{"compound": "Al6NiRu5", "space_group": "No. 123", "method": "HSEsol", "average DOS within approximately ±0.4 eV of the Fermi level [states/eV per atom]": 0.479}
{"compound": "L12 CoPt3", "system": "palladium at the cobalt position, on 1 of 8 sublattice sites", "method": "BEEF-vdW", "average DOS within approximately ±0.4 eV of the Fermi level [states/eV per atom]": 1.281, "DOS spin polarization near EF [%]": -38.42, "maximum site-projected spin moment [Bohr magnetons]": 2.005}
{"compound": "Ag2Cu", "space_group": "No. 129", "system": "lead at the silver position (13-fold site), on 1 of 16 sublattice sites", "method": "DFT (r2SCAN)", "average DOS within approximately ±0.4 eV of the Fermi level [states/eV per atom]": 0.274}
{"compound": "Ba6FO5", "space_group": "No. 12", "system": "chlorine at the oxygen position (site 3 of 3), on 1 of 15 sublattice sites", "method": "hybrid DFT (HSE06)", "average DOS within approximately ±0.4 eV of the Fermi level [states/eV per atom]": 0.202}
{"compound": "HfN4TaTi2", "space_group": "No. 156", "system": "zirconium at the tantalum position (site 1 of 2), 25% Zr doping", "method": "DFT-PBEsol", "average DOS within approximately ±0.4 eV of the Fermi level [states/eV per atom]": 0.355}
{"compound": "Ga4MnTi", "space_group": "No. 123", "system": "vanadium at the titanium position, on 1 of 4 sublattice sites", "method": "DFT-PBEsol", "average DOS within approximately ±0.4 eV of the Fermi level [states/eV per atom]": 0.327, "DOS spin polarization near EF [%]": 0.27, "net μ_spin per cell [Bohr magnetons]": 0.165, "maximum site-projected spin moment [Bohr magnetons]": 0.169}
{"compound": "CuGaSi2Sr", "space_group": "No. 119", "system": "neutral gallium vacancy, 25-atom supercell", "method": "AM05", "average DOS within approximately ±0.4 eV of the Fermi level [states/eV per atom]": 0.261}
{"compound": "NpAl2", "space_group": "Fd-3m", "system": "Ta substituting for Np, 1 in 8", "method": "DFT (r2SCAN)", "average DOS within approximately ±0.4 eV of the Fermi level [states/eV per atom]": 0.813, "DOS spin polarization near EF [%]": 45.97, "net μ_spin per cell [Bohr magnetons]": 32.58, "maximum site-projected spin moment [Bohr magnetons]": 4.068}